- O vacancy near the interface of monoclinic HfO₂(001) on amorphous SiO₂, 2.2 Å into the amorphous SiO2 from interface 1, total charge +1, reaction: among the atoms of Si-H-Si, a step that breaks Hf-O, Hf-O, Si-O, Si-O and Si-H and forms Si-Si and O-H: HSE06 + transition-state theory with a kT/h prefactor (remark: one path at one site in one model; a more direct path may be much lower; may include a change elsewhere in the stack; not checked against measurements) order of magnitude, log10(k/s⁻¹), of the forward rate with zero-point vibrational energy correction at 125 °C -30.1, order of magnitude, log10(k/s⁻¹), of the forward rate with zero-point vibrational energy correction at 400 °C -12.3
- GeH₄ adsorbate on a bare m-ZrO₂(-111) slab, coverage 0.75 per nm², intact: r2SCAN+rVV10 surface deformation energy 0.02 eV, adsorbate distortion energy 0.01 eV, adsorbate-surface interaction energy relative to the deformed fragments -0.48 eV, nonlocal dispersion component of E_ads -0.21 eV, ZPE change on adsorption 0.05 eV, highest-frequency harmonic mode of the adsorbate 2199 cm-1
- aqueous Si-O scission with the H₃PO₄/H₃O⁺ pair as the etchant (Si(OSiH₃)₂F-OSiH₃ cluster for SiO₂), 3 further explicit waters, etchant at 1 mol/L, its parts already together, associative path: ωB97M-V/C-PCM//B3LYP-D4 (remark: this method missed its lab check) Gibbs energy of activation at 25 °C taken as the largest increase from the reactants or any preceding minimum 67.9 kJ mol⁻¹, log10 of the reaction rate per bond in 1/s from the Eyring equation at 25 °C with the preassociated etchant complex at 1 M 0.9
- β-Si3N4 in P63/m, Au on Si's site, net spin 0 μB at charge -1 and 1 μB at charge -2, in a metastable form at charge -1: HISS (remark: a lower electronic state was found; from an extrapolated curve; such barriers missed their lab check, and real ones can be far lower) ΔEb for hole capture, q = -2 (classical, from potential energy curves along the configuration coordinate) 1.69 eV
- amorphous Ga-Zn oxide (Ga:Zn = 5:1), O atom (bonded to 4 Ga; to 3 Ga without the defect; 2.34 Å from the defect) at interstitial H (charge -1; as H on metal; nearest metals Ga at 1.7 Å, Ga at 2.0 Å, Ga at 2.2 Å, Ga at 2.7 Å and Ga at 2.9 Å): LAK on r2SCAN geometries (remark: such values missed their lab check; a learned potential made the glass; usually not the lowest form at this charge) C_Q(¹⁷O) -2.71 MHz
- a-Al₂O₃ with a surface OH coverage of 7.2 per nm², reaction C6H5S* + H* → PhSH at a full inhibitor layer of benzenethiol (bound by PhSH + OH* → C6H5S* + H2O; 2.7 per nm²), 1.11 nm² cell: r2SCAN+rVV10 (remark: this method missed its lab check on layers' densities and losses; one patch of a glass that a learned potential made; other bonds change too; the reference surface relaxed to a lower form; the slab has a lower form) ΔE_rxn to the separated products 0.65 eV, E_des of the gaseous product 0.78 eV
- a Si vacancy near the interface of SiO2 on Si(110), 6.7 Å into the Si from interface 1, at a site bonded to 4 Si: HSE06 hybrid DFT (remark: one site in one model) spin-only total magnetic moment of the supercell, charge state +1 1 μ_B, smallest Si-Si interatomic distance across the vacant site (charge state +1) 2.86 angstrom, largest Hirshfeld atomic magnetic moment, on Si, in charge state +1 0.43 μ_B
- surface reaction of acac ligands with adsorbed N₂H₄ to adsorbed Hacac and NH₂NH on Ru(0001), Hacac: acetylacetone (enol), acac: acetylacetonate: rev-vdW-DF2 (remark: not checked against measurements) ΔE_rxn (species adsorbed separately) -0.15 eV
- W(110), with half a layer of O in threefold hollows (2×1), reaction MoF6 → MoF5* + F*, 1.13 nm² cell: r2SCAN+rVV10 (remark: this method missed its lab check on barriers; includes a rearrangement of the surface) barrier height measured from the adsorbed state 0.10 eV
- the reaction N(CH3)2* + N2H4* → HN(CH3)2* + NH2NH* on Mo(110): r2SCAN+rVV10//rev-vdW-DF2 (remark: the same calculation in rev-vdW-DF2 missed its lab check) barrier height from the separately adsorbed reactants 0.63 eV
- decomposition of Al(CH₃CH(CH₂)CH₃)2Cl* to Al(CH₃CH(CH₂)CH₃)Cl* and CH₃CH(CH₂)CH₃* on the Al/Co-terminated (110) surface of CoAl: optB88-vdW//rev-vdW-DF2 (remark: the same calculation in rev-vdW-DF2 missed its lab check; no saddle, as the path falls straight to the products) ΔE_max of the proposed path vs. adsorbed reactant 0.12 eV, E_max of the proposed path vs. gas-phase reactant -2.00 eV
- missing O atom near the interface of amorphous Al₂O₃ with amorphous InGaZn₄O₇, 6.7 Å into the amorphous InGaZn4O7 from interface 2, at a site bonded to 1 Ga + 1 In + 1 Zn, Fermi level at the VBM of amorphous InGaZn4O7, against O2 molecules: HSE06 hybrid DFT (remark: one site in one model; not converged with the cell's size; a lower structure may be missing; not checked against measurements) formation energy (q = +2) 0.14 eV
- a-InGaZnO₄ (cooling rate 270 K/ps), O atom (bonded to 4 Zn at 1.95 to 2.02 Å), defect-free, quenched sample 3: LAK on r2SCAN geometries (remark: such values missed their lab check; a learned potential made the glass) C_Q(¹⁷O) 2.00 MHz
- HMe-amd adsorbed on Ir(111), HMe-amd: N,N'-dimethylacetamidine: optB88-vdW//rev-vdW-DF2 (remark: the same calculation in rev-vdW-DF2 missed its lab check on binding energies) free energy of adsorption with harmonic vibrational contributions at 200 °C and 10 Pa -0.55 eV, free energy of adsorption with harmonic vibrational contributions at 300 °C and 10 Pa -0.22 eV, free energy of adsorption with harmonic vibrational contributions at 400 °C and 10 Pa 0.11 eV
- Ga-doped m-ZrO₂ (P21/c), 6.25 cat% Ga, with 1.56% compensating O vacancies, clamped to the polar phase's (001) plane at 0% biaxial strain, in its own lowest orientation, one quasi-random Zr30Ga2O63 cell: r2SCAN+rVV10 average QTAIM atomic charge of Ga 1.99 e, average QTAIM atomic charge of Zr 2.68 e, average QTAIM atomic charge of O -1.34 e
- H/Si(100)-(2×1) at one H per dimer atom, dichlorobis(cyclopentadienyl)hafnium adsorbed, 1.18 nm² cell: optB88-vdW//r2SCAN+rVV10 (remark: not checked against measurements) molecular adsorption energy (negative if bound) -0.73 eV
- free-standing 2H-MoS₂ monolayer with an adsorbed H atom: HSE06 hybrid DFT (remark: such sites, shapes and spins missed their lab check) N_↑ − N_↓ (q = +1) 0.0 μ_B, nearest-neighbor H–S distance in charge state +1 1.35 angstrom, elevation of the hydrogen atom above the sheet's outer plane of atoms with charge +1 1.26 angstrom, net Bader charge of H in the +1 charge state 0.11 e, N_↑ − N_↓ (q = 0) 1 μ_B, nearest-neighbor H–S distance in charge state 0 1.38 angstrom
- tantalum(III) nitride (TaN) in P-6m2, WC-type structure, in shear on (0001) along [1-100], other stresses relaxed: r2SCAN meta-GGA volume strain εV under 17.5% applied shear strain 2.5 %, volume strain εV under 19.2% applied shear strain 3.0 %, volume strain εV under 21% applied shear strain 3.5 %
- an adlayer of NO on N/Ti-terminated TiN(100), 1.07 nm² cell: rev-vdW-DF2 (remark: a forced packing, past saturation) work function at a coverage of 17.7 per nm² 6.21 eV, Bader net charge per adsorbed species (mean) at 17.7/nm² -0.36 e
- an adatom of Ni on free-standing monolayer 1T-PtS2: r2SCAN+rVV10 + SOC (remark: the same atoms are lower as another defect; such values missed their lab check) (+1/0) level relative to the valence band maximum 0.67 eV, (+1/0) level's depth below the conduction band minimum 1.35 eV, ε(+1/0) vs. vacuum -5.93 eV, (0/-1) level relative to the valence band maximum 1.85 eV, (0/-1) level's depth below the conduction band minimum 0.17 eV, ε(0/-1) vs. vacuum -4.75 eV
- Zr-substituted perovskite SrTiO₃ (1 Zr on Ti sites per 4 formula units), (111) film at -2% biaxial strain, space group P1: r2SCAN+rVV10 (remark: not checked against measurements; for one orientation of the dopants) maximum O displacement from the ideal position 0.42 angstrom
- SiO₂(101) (α-cristobalite, single SiOH: 4.9 nm⁻²), C atom (in C6H16MoN3; bonded to N and 3 C) of the adsorbed product of the step O-Mo(NtBu)2(NMe2)* → O-Mo(NtBu)(NMe2)(NH)* + Me2C=CH2 (earlier: Mo(NtBu)2(NMe2)2 binds at O-H and loses NMe2 as HNMe2), coverage 0.61 per nm²: PBEsol ΔSCF on r2SCAN+rVV10 geometries (remark: its lab check passed, but had no case like this; the product may have lower forms) C 1s XPS binding energy referred to the vacuum level of the surface before adsorption and calibrated to a single measured peak 291.69 eV
- amorphous-phase Hf₂Si₂O₅N₂, reaction Si-N + NH3 → Si-NH2 + H-N of one molecule with one Si-N bond, mean over 3 typical bonds: rev-vdW-DF2 on r2SCAN+rVV10 geometries (remark: the same calculation in r2SCAN+rVV10 missed its lab check on reaction energies; a learned potential made the glass; the search is unsure in glasses with a metal; at some sites the attacked bond doesn't fully break) net reaction energy E_rxn (reference: molecule in vacuum and empty glass matrix, negative values favorable) 1.17 eV
- borophosphosilicate glass with a 3:2:14 molar ratio of boron to phosphorus to silicon (model composition Si₂₈B₆P₄O₇₅), reaction B-O + HF → B-F + H-O of one molecule with one B-O bond, at one 1.35 Å bond picked for a low transition state, with the attacked B bonded to 3 O, and the leaving O to 1 B and 1 Si at an angle of 155° to the bond: PBE0-D3(BJ) on r2SCAN+rVV10 geometries (remark: the glass is a bond-switching model; the molecule splits at another bond first) theoretical supercell band gap at Γ in the product state 7.84 eV